{"formula": "Na2Li2SeS", "sg": "P4mm", "xc": "r2SCAN", "hole mass (in the ab plane) [m_e]": 0.74, "hole mass (along c) [m_e]": 4.4}
{"formula": "LiCeCuP2", "sg": "P3m1", "xc": "r2SCAN", "hole mass (in the ab plane) [m_e]": 1.4, "hole mass (along c) [m_e]": 1.9}
{"formula": "BaAgPb2F8", "sg": "P-1", "xc": "r2SCAN", "hole mass (at 6° from the normal to the bc plane) [m_e]": 5.0, "hole mass (at 6° from [011]) [m_e]": 17}
{"formula": "Na3TlAt4", "sg": "Cmmm", "xc": "r2SCAN+rVV10", "hole mass (along a) [m_e]": 0.59, "hole mass (along c) [m_e]": 1.4, "hole mass (along b) [m_e]": 6.8}
{"formula": "Cd2CP2O6Cl2·5H2O", "sg": "P-1", "xc": "r2SCAN+rVV10", "hole mass (at 13° from b) [m_e]": 11, "hole mass (at 14° from the normal to the bc plane) [m_e]": 20}
{"formula": "C15H13FN2O", "sg": "C2", "xc": "r2SCAN+rVV10", "hole mass (along b) [m_e]": 1.4}
{"formula": "PbMgMn2Cl8", "sg": "P2/m", "xc": "r2SCAN+U+rVV10", "hole mass (along [10−1]) [m_e]": 0.59, "hole mass (along b) [m_e]": 1.1, "hole mass (at 3° from [101]) [m_e]": 20}
{"formula": "Tl2HgReCl8", "sg": "P-1", "xc": "r2SCAN+rVV10", "hole mass (along [1−10]) [m_e]": 1.3}
{"formula": "C7H14BiNO2S2", "sg": "P2_1", "xc": "r2SCAN+rVV10", "hole mass (along b) [m_e]": 1.4, "hole mass (along a) [m_e]": 3.5, "hole mass (normal to the ab plane) [m_e]": 49}
{"formula": "Rb8CmO6", "sg": "P-1", "xc": "r2SCAN+rVV10", "hole mass (at 18° from the normal to the ac plane) [m_e]": 8.2, "hole mass (at 21° from a) [m_e]": 16, "hole mass (at 17° from c) [m_e]": 41}
{"formula": "C11H11N5O4", "sg": "P-1", "xc": "r2SCAN+rVV10", "hole mass (at 2° from a) [m_e]": 1.3, "hole mass (at 7° from the normal to the ab plane) [m_e]": 20}
{"formula": "Ba3CrTa2O9", "sg": "C2/m", "xc": "r2SCAN+U", "hole mass (at 4° from the normal to the bc plane) [m_e]": 19, "hole mass (along b) [m_e]": 34}